Calculated properties

r2SCAN predicts that MgTi₃N₄ (space group R3̄m, No. 166) (spin-orbit: if heavy) has a ρ_el-ph (T = 300 K, lowest-resistivity direction) of 55.85 uOhm cm, a ratio of the resistivity along the least conductive direction to that along the most conductive of 1.79, a phonon-limited resistivity at 77 K from the Ziman formula (r2SCAN, including any spin-orbit correction) of 6.51 uOhm cm, a (1/ρ)(dρ/dT) of the phonon-limited resistivity at room temperature in r2SCAN with any SOC correction of 0.420 % per K, an electron Drude lifetime τ_D at room temperature from r2SCAN, with spin–orbit correction if any of 5.4 fs and an unscreened free-carrier plasma energy (r2SCAN meta-GGA, any SOC correction included) of 3.72 eV.
r2SCAN predicts that LaNiGa₂ (space group Cmcm, No. 63) has a ρ_el-ph (T = 300 K, lowest-resistivity direction) of 21.81 uOhm cm.
PBEsol gives Na2TaWO6 (space group R-3) a ρ_el-ph (T = 300 K, lowest-resistivity direction) of 10.92 uOhm cm, a ratio of the resistivity along the least conductive direction to that along the most conductive of 1.03, a resistivity due to phonon scattering at 77 K, calculated with Ziman's formula of 0.74 uOhm cm, a temperature coefficient of the phonon-limited resistivity at room temperature of 0.497 % per K, a Drude scattering time τ at room temperature of 25.8 fs and a plasma frequency (PBEsol) of 4.12 eV.
r2SCAN predicts that Sr₄NiCu₃ (space group P6̄m2, No. 187) (spin-orbit: if heavy) has a ρ_el-ph (T = 300 K, lowest-resistivity direction) of 14.62 uOhm cm, a ratio of the resistivity along the least conductive direction to that along the most conductive of 1.10, a phonon-limited resistivity at 77 K from the Ziman formula (r2SCAN, including any spin-orbit correction) of 2.90 uOhm cm, a (1/ρ)(dρ/dT) of the phonon-limited resistivity at room temperature in r2SCAN with any SOC correction of 0.349 % per K, an electron Drude lifetime τ_D at room temperature from r2SCAN, with spin–orbit correction if any of 26.5 fs and an unscreened free-carrier plasma energy (r2SCAN meta-GGA, any SOC correction included) of 3.50 eV.
r2SCAN predicts that Mg₂Ni₉Zn₂Ga₆ (space group R3̄m, No. 166) has a ρ_el-ph (T = 300 K, lowest-resistivity direction) of 4.91 uOhm cm, a ratio of the resistivity along the least conductive direction to that along the most conductive of 5.90, an electrical resistivity due to phonon scattering at 77 K, calculated with Ziman's formula and the r2SCAN functional of 1.67 uOhm cm, a r2SCAN phonon-limited TCR at room temperature of 0.365 % per K, a τ_Drude (300 K, r2SCAN) of 17.9 fs and an unscreened plasma frequency ω_p from the r²SCAN functional of 4.98 eV.
r2SCAN gives YCu₄Si₃ (space group P4/mmm, No. 123) (spin-orbit: if heavy) a ρ_el-ph (T = 300 K, lowest-resistivity direction) of 8.17 uOhm cm, a ratio of the resistivity along the least conductive direction to that along the most conductive of 1.37, a phonon-limited resistivity at 77 K from the Ziman formula (r2SCAN, including any spin-orbit correction) of 1.22 uOhm cm, a (1/ρ)(dρ/dT) of the phonon-limited resistivity at room temperature in r2SCAN with any SOC correction of 0.383 % per K, an electron Drude lifetime τ_D at room temperature from r2SCAN, with spin–orbit correction if any of 15.0 fs and an unscreened free-carrier plasma energy (r2SCAN meta-GGA, any SOC correction included) of 6.03 eV.
PBEsol gives WMn₃B₄ (space group Cmc2₁, No. 36) a ρ_el-ph (T = 300 K, lowest-resistivity direction) of 43.40 uOhm cm, a mean spin polarisation of the phonon-limited current of -55 %, an abs(mean current spin polarization), e–ph scattering only of 55 % and a maximum spin polarization of the phonon-limited current over all directions of 77 %.
PBEsol predicts that Mg₃Ti₄N₇ (space group C2/m, No. 12) has a ρ_el-ph (T = 300 K, lowest-resistivity direction) of 33.74 uOhm cm, a ratio of the resistivity along the least conductive direction to that along the most conductive of 1.84, a resistivity due to phonon scattering at 77 K, calculated with Ziman's formula of 2.91 uOhm cm, a temperature coefficient of the phonon-limited resistivity at room temperature of 0.466 % per K, a Drude scattering time τ at room temperature of 11.3 fs and a plasma frequency (PBEsol) of 3.16 eV.
r2SCAN gives CaSc4B4ON2 (space group P-3m1) (spin-orbit: if heavy) a ρ_el-ph (T = 300 K, lowest-resistivity direction) of 28.42 uOhm cm, a ratio of the resistivity along the least conductive direction to that along the most conductive of 334.41, a phonon-limited resistivity at 77 K from the Ziman formula (r2SCAN, including any spin-orbit correction) of 1.55 uOhm cm, a (1/ρ)(dρ/dT) of the phonon-limited resistivity at room temperature in r2SCAN with any SOC correction of 0.499 % per K, an electron Drude lifetime τ_D at room temperature from r2SCAN, with spin–orbit correction if any of 16.8 fs and an unscreened free-carrier plasma energy (r2SCAN meta-GGA, any SOC correction included) of 2.61 eV.
PBEsol predicts that Gd₂Mn₂Ni₅Cu₃ (space group Cmcm, No. 63) has a ρ_el-ph (T = 300 K, lowest-resistivity direction) of 23.74 uOhm cm, a mean spin polarisation of the phonon-limited current of -77 %, an abs(mean current spin polarization), e–ph scattering only of 77 % and a maximum spin polarization of the phonon-limited current over all directions of 83 %.
r2SCAN gives RbAg₂Au₃ (space group P6/mmm, No. 191) a ρ_el-ph (T = 300 K, lowest-resistivity direction) of 9.89 uOhm cm, a ratio of the resistivity along the least conductive direction to that along the most conductive of 1.90, an electrical resistivity due to phonon scattering at 77 K, calculated with Ziman's formula and the r2SCAN functional of 3.32 uOhm cm, a r2SCAN phonon-limited TCR at room temperature of 0.339 % per K, a τ_Drude (300 K, r2SCAN) of 12.3 fs and an unscreened plasma frequency ω_p from the r²SCAN functional of 5.25 eV.
PBEsol gives ZrNbC₂ (space group P4/nmm, No. 129) a ρ_el-ph (T = 300 K, lowest-resistivity direction) of 25.99 uOhm cm, a ratio of the resistivity along the least conductive direction to that along the most conductive of 1.43, a resistivity due to phonon scattering at 77 K, calculated with Ziman's formula of 3.84 uOhm cm, a temperature coefficient of the phonon-limited resistivity at room temperature of 0.421 % per K, a Drude scattering time τ at room temperature of 5.4 fs and a plasma frequency (PBEsol) of 5.28 eV.
r2SCAN predicts that Tb₂ScNi₆Al₉ (space group P6/mmm, No. 191) has a ρ_el-ph (T = 300 K, lowest-resistivity direction) of 12.98 uOhm cm, a ratio of the resistivity along the least conductive direction to that along the most conductive of 2.49, an electrical resistivity due to phonon scattering at 77 K, calculated with Ziman's formula and the r2SCAN functional of 3.20 uOhm cm, a r2SCAN phonon-limited TCR at room temperature of 0.373 % per K, a τ_Drude (300 K, r2SCAN) of 13.9 fs and an unscreened plasma frequency ω_p from the r²SCAN functional of 4.03 eV.
r2SCAN gives SrAgAl₄Si₂ (space group R3̄m, No. 166) (spin-orbit: if heavy) a ρ_el-ph (T = 300 K, lowest-resistivity direction) of 19.51 uOhm cm, a ratio of the resistivity along the least conductive direction to that along the most conductive of 2.37, a phonon-limited resistivity at 77 K from the Ziman formula (r2SCAN, including any spin-orbit correction) of 3.06 uOhm cm, a (1/ρ)(dρ/dT) of the phonon-limited resistivity at room temperature in r2SCAN with any SOC correction of 0.383 % per K, an electron Drude lifetime τ_D at room temperature from r2SCAN, with spin–orbit correction if any of 16.9 fs and an unscreened free-carrier plasma energy (r2SCAN meta-GGA, any SOC correction included) of 3.46 eV.
PBEsol gives Rh₄Pd₆CdSi₅ (space group Pm, No. 6) a ρ_el-ph (T = 300 K, lowest-resistivity direction) of 29.24 uOhm cm, a ratio of the resistivity along the least conductive direction to that along the most conductive of 2.16, a resistivity due to phonon scattering at 77 K, calculated with Ziman's formula of 6.34 uOhm cm, a temperature coefficient of the phonon-limited resistivity at room temperature of 0.361 % per K, a Drude scattering time τ at room temperature of 18.7 fs and a plasma frequency (PBEsol) of 2.69 eV.
r2SCAN gives SrC₃Cl (space group P2₁/m, No. 11) (spin-orbit: if heavy) a ρ_el-ph (T = 300 K, lowest-resistivity direction) of 8.31 uOhm cm, a ratio of the resistivity along the least conductive direction to that along the most conductive of 130.75, a phonon-limited resistivity at 77 K from the Ziman formula (r2SCAN, including any spin-orbit correction) of 1.62 uOhm cm, a (1/ρ)(dρ/dT) of the phonon-limited resistivity at room temperature in r2SCAN with any SOC correction of 0.485 % per K, an electron Drude lifetime τ_D at room temperature from r2SCAN, with spin–orbit correction if any of 25.0 fs and an unscreened free-carrier plasma energy (r2SCAN meta-GGA, any SOC correction included) of 3.84 eV.